Computed values

zincblende gallium arsenide, As_Ga–Zn_Ga, charge -1, atom: As with 4 As at 2.53 to 2.61 Å, part of the defect | r2SCAN ΔSCF (remark: such values missed their lab check; one k-point can split like atoms by about 0.3 eV; less sure, as charge may have moved towards the hole) | As 3d core-level binding energy shift from the defect-free crystal 0.50 eV | final-state term of the As 3d CLS (referenced to the defect-free bulk) -0.14 eV